Simulation summary

According to r²SCAN, the tetragonal Ti4MoNi(110) surface (No. 123) (4.4-Å-thick slab) has a surface energy per unit area of 2.0 J/m^2. At the GGA-PBEsol level, the trigonal CaY2Te3(11-20) surface (No. 164) (10.9-Å-thick slab) shows a surface energy per unit area of 0.8 J/m^2. At the r²SCAN+D4 level, the orthorhombic Cd2OSe(100) surface (No. 62) (9.0-Å-thick slab) (remark: doubtful: it includes the strain energy of another functional's geometry) shows a surface energy per unit area of 0.6 J/m^2. At the HSE level, the hexagonal FeCo4Pt(10-10) surface (No. 191) (13.8-Å-thick slab) (remark: doubtful: it includes the strain energy of another functional's geometry) shows a surface energy per unit area of 1.8 J/m^2. At the optB88-vdW level, the tetragonal Ti2W(110) surface (No. 139) (6.8-Å-thick slab) (remark: doubtful: it includes the strain energy of another functional's geometry) shows a surface energy per unit area of 2.2 J/m^2. According to r²SCAN, the trigonal NaCu4S4(11-20) surface (No. 164) (3.8-Å-thick slab) has a surface energy per unit area of 0.4 J/m^2. At the r²SCAN level, the orthorhombic Ca3Zn(010) surface (No. 62) (14.9-Å-thick slab) shows a surface energy per unit area of 0.6 J/m^2. At the r²SCAN level, the hexagonal BaPt2In(11-20) surface (No. 194) (11.6-Å-thick slab) shows a surface energy per unit area of 0.9 J/m^2. At the SevenNet-l3i5 (machine-learned potential) level, the (100) surface of tetragonal sodium zinc arsenate (NaZnAsO4) (No. 82) (5.1-Å-thick slab) shows a surface energy per unit area of 0.4 J/m^2. According to r²SCAN+rVV10, the (10-10) surface of Al5Si (P-62m) (12.7 Å film) (remark: doubtful: it includes the strain energy of another functional's geometry) has a surface energy per unit area of 1.2 J/m^2. According to r²SCAN, the orthorhombic Mo6Ag(010) surface (No. 69) (4.4-Å-thick slab) has a surface energy per unit area of 2.4 J/m^2. According to GGA-PBEsol, the (110) surface of PdAu2Sn2Sb2 (C2/m) (11.8 Å film) has a surface energy per unit area of 0.7 J/m^2. According to GGA-PBEsol, the rhombohedral CsCrSe2(11-20) surface (No. 166) (9.6-Å-thick slab) has a surface energy per unit area of 0.4 J/m^2. According to optPBE-vdW, the orthorhombic Al2BAs3(010) surface (No. 44) (17.1-Å-thick slab) has a surface energy per unit area of 1.1 J/m^2. According to HISS, the cubic WRu12(001) surface (No. 204) (7.1-Å-thick slab) (remark: doubtful: it includes the strain energy of another functional's geometry) has a surface energy per unit area of 3.2 J/m^2. According to PET-OMat-S (machine-learned potential), the monoclinic Mn2Pd6Ag(100) surface (No. 12) (8.2-Å-thick slab) (remark: not the ground state) has a surface energy per unit area of 1.6 J/m^2. According to GGA-PBEsol, the tetragonal AuAg2In(100) surface (No. 139) (8.2-Å-thick slab) has a surface energy per unit area of 1.1 J/m^2. According to PET-MAD-S 1.6 (machine-learned potential), the (100) surface of In2AlAsSb2 (I-4m2) (8.8 Å film) has a surface energy per unit area of 0.5 J/m^2. At the MACE-MPA-0 (machine-learned potential) level, the tetragonal MoRu4Al3(100) surface (No. 139) (10.6-Å-thick slab) shows a surface energy per unit area of 2.4 J/m^2. At the PET-OMAD-S (machine-learned potential) level, the (110) surface of La3AuZn2 (P4/mmm) (10.5 Å film) shows a surface energy per unit area of 0.7 J/m^2. At the vdW-DF-C09 level, the (001) surface of LaIrAl2 (Cmcm) (7.3 Å film) (remark: doubtful: it includes the strain energy of another functional's geometry) shows a surface energy per unit area of 1.7 J/m^2. According to DFT-LDA, the tetragonal Ni3CuAl2(110) surface (No. 123) (8.2-Å-thick slab) has a surface energy per unit area of 2.2 J/m^2. According to GGA-PBEsol, the monoclinic Pb6S2SeTe3(010) surface (No. 12) (13.2-Å-thick slab) has a surface energy per unit area of 0.4 J/m^2. According to GGA-PBEsol, the (010) surface of Ca2Cu2Ga (C2/c) (11.1 Å film) has a surface energy per unit area of 0.9 J/m^2.